{"formula": "trigonal CsFeGaF6", "sg": "P312", "case": "(11-20) surface, 10.8 Å film", "xc": "r2SCAN+rVV10", "remark": "doubtful: it includes the strain energy of another functional's geometry", "surface energy [J/m^2]": 0.5}
{"formula": "Nb3Al2C", "sg": "P4132", "case": "W substituting for Nb, 1 in 12", "xc": "revTPSS", "computed energy of the lowest unoccupied state relative to the highest occupied state [eV]": 0.000}
{"formula": "monoclinic ordered Mg0.6Zn0.2Hg0.2S0.2Te0.8", "sg": "Cm", "xc": "r²SCAN", "conduction-band effective mass [m_0]": 0.18}
{"formula": "hexagonal Au2Ag7", "sg": "P-62m", "case": "(10-10) surface, 20.6 Å film", "xc": "HSE12s", "near-Fermi-level density of states (DOS, window half-width ≈ 0.2 eV) [states/eV per atom]": 0.243}
{"formula": "orthorhombic ZrTaC2", "sg": "Pmmn", "case": "(0 1 0) surface, 9.1 Å film", "xc": "GGA-PBEsol", "surface energy [J/m^2]": 1.7}
{"formula": "orthorhombic ordered In0.5Ga0.5Se0.5S0.5", "sg": "Ima2", "xc": "GGA-PBEsol", "heat of formation [eV/atom]": -0.5}
{"formula": "triclinic CsVSSe2", "sg": "P-1", "case": "(0 1 0) surface, 13.1 Å film", "xc": "HSE12", "net spin moment [Bohr magnetons per atom]": 0.3}
{"formula": "monoclinic La6P5S", "sg": "C2/m", "case": "(0 1 0) surface, 6.3 Å film", "xc": "HSE03", "computed energy gap [eV]": 0.0}
{"formula": "Zr2ZnN", "sg": "P63/mmc", "case": "B substituting for N, 12.5% B", "xc": "GGA-PBEsol", "near-Fermi-level density of states (DOS, window half-width ≈ 0.4 eV) [states/eV per atom]": 0.617}
{"formula": "Sr2IrNi", "sg": "R3m", "case": "Rh substituting for Ir, 1 in 7", "xc": "r²SCAN", "a [Å]": 4.180, "unit-cell parameter c [Å]": 24.39, "average distance from the dopant site to its 3 nearest neighbors [Å]": 2.444, "relative change in mean atomic volume [%]": 0.070}
{"formula": "Sn4GeTe5", "sg": "I4", "case": "(100) surface, 9.8 Å film", "xc": "HSE", "electron affinity [eV]": 3.5}
{"formula": "tetragonal ScZn2Ge", "sg": "P4/mmm", "case": "neutral Sc on the Ge site (ScGe), 32-atom cell", "xc": "r2SCAN+rVV10", "near-Fermi-level density of states (DOS, window half-width ≈ 0.4 eV) [states/eV per atom]": 0.392}
{"formula": "tetragonal ErNi2Ge2", "sg": "I4/mmm", "case": "(1 0 0) surface, 4.0 Å film", "xc": "GGA-PBEsol", "net spin moment [Bohr magnetons per atom]": 0.5}
{"formula": "trigonal Ca2PbBr6", "sg": "P-31m", "xc": "PET-OMat-S+D3(BJ) (machine-learned potential)", "shear modulus (VRH average) [GPa]": 8.71, "isotropic Young's modulus in the Voigt–Reuss–Hill (VRH) scheme [GPa]": 23.60, "stiffness matrix element C11 [GPa]": 38.29, "stiffness matrix element C12 [GPa]": 22.88, "stiffness matrix element C13 [GPa]": 22.58, "stiffness matrix element C33 [GPa]": 31.79}
{"formula": "RhCo2Al3", "sg": "P4/mmm", "case": "neutral Co-on-Rh antisite, 24-atom cell", "xc": "r²SCAN", "remark": "doubtful", "near-Fermi-level density of states (DOS, window half-width ≈ 0.4 eV) [states/eV per atom]": 0.253, "spin polarization around the Fermi energy [%]": 6.13, "net spin magnetization integrated over the cell [μB]": 0.247, "largest local magnetic moment (spin contribution) [μB]": 0.925}
{"formula": "CdZn4S3Se2", "sg": "I-4m2", "xc": "GGA-PBEsol", "frequency of the lowest Γ-point optical mode (negative values denote imaginary frequencies) [cm^-1]": 39.28}
{"formula": "tetragonal Cu2ZnBr4", "sg": "P-42m", "xc": "GGA-PBEsol", "harmonic average of the effective mass of holes over crystal directions [m_0]": 0.905, "shear modulus (VRH average) [GPa]": 11.67, "isotropic Young's modulus in the Voigt–Reuss–Hill (VRH) scheme [GPa]": 30.75, "stiffness matrix element C11 [GPa]": 37.09, "stiffness matrix element C12 [GPa]": 21.56, "stiffness matrix element C13 [GPa]": 24.48}
{"formula": "trigonal Mo2CrRuN4", "sg": "P-3m1", "case": "N-site O (ON) (next to 3 Mo and 3 Ru), 1 in 16", "xc": "r²SCAN", "energy of substitution [eV]": -2.9}
{"formula": "triclinic Na4TiO4", "sg": "P-1", "case": "neutral native O interstitial (O_{i}), 36-atom cell, from the pure elements", "xc": "GGA-PBEsol", "E_f [eV]": 0.2}
{"formula": "B6N3P2As", "sg": "P3m1", "case": "neutral As vacancy, 48-atom cell, from the pure elements", "xc": "SevenNet-0 (machine-learned potential)", "E_f [eV]": -0.8}
{"formula": "rhombohedral In2Al5As6Sb", "sg": "R3m", "xc": "GGA-PBEsol", "bulk modulus B [GPa]": 61}
{"formula": "trigonal PtCu2", "sg": "P-3m1", "xc": "r2SCAN+D3(BJ)-ATM+SOC", "near-Fermi-level density of states (DOS, window half-width ≈ 0.2 eV) [states/eV per atom]": 0.360}
{"formula": "rhombohedral Cr3W3Pt2", "sg": "R32", "xc": "DFT-LDA", "remark": "doubtful: it includes the strain energy of another functional's geometry", "ΔE_mix vs. Pm-3n Cr3Pt and Pm-3n W3Pt [meV/atom]": 0.586}
{"formula": "tetragonal V8Cr", "sg": "I4/mmm", "case": "(1 0 1) surface, 11.1 Å film", "xc": "r²SCAN", "near-Fermi-level density of states (DOS, window half-width ≈ 0.2 eV) [states/eV per atom]": 1.349}